Cu4SI2 (C2, No. 5) | hybrid DFT (HSE06) | calculated minimum direct energy gap: 1.98 eV
LuBeF5 (Pnma, No. 62) | DFT (r2SCAN) | calculated minimum direct energy gap: 7.25 eV
LiNpO4 (R-3m, No. 166) | hybrid DFT (HSE06) | calculated minimum direct energy gap: 2.85 eV
CuPSe (Cc) | hybrid DFT (HSE06) | calculated minimum direct energy gap: 1.27 eV
PZT 50/50 (R3, No. 146) | hybrid DFT (HSE06) | calculated minimum direct energy gap: 4.31 eV | density ρ: 5.66 g/cc | decomposition energy (negative if stable): 28 meV/atom
HgXe3 (P6_3/mmc, No. 194) | hybrid DFT (HSE06) | calculated minimum direct energy gap: 5.05 eV
trisodium borate (Cmc2_1, No. 36) | DFT (r2SCAN) | calculated minimum direct energy gap: 4.28 eV
K2Sn2Si2O7 (P-3m1, No. 164) | hybrid DFT (HSE06) | calculated minimum direct energy gap: 4.01 eV
Ba3Nd2Y2O9 (R32, No. 155) | hybrid DFT (HSE06) (remark: 4f levels left out) | calculated minimum direct energy gap: 4.70 eV
ThSn2O4 (I4/mmm, No. 139) | hybrid DFT (HSE06) | calculated minimum direct energy gap: 2.28 eV | density ρ: 7.46 g/cc | decomposition energy (negative if stable): 75 meV/atom
Rb2GeF6 (P-3m1) | hybrid DFT (HSE06) | calculated minimum direct energy gap: 8.70 eV
Rb2AgInF6 (I4/m, No. 87) | hybrid DFT (HSE06) | calculated minimum direct energy gap: 4.08 eV | density ρ: 4.65 g/cc | decomposition energy (negative if stable): -20 meV/atom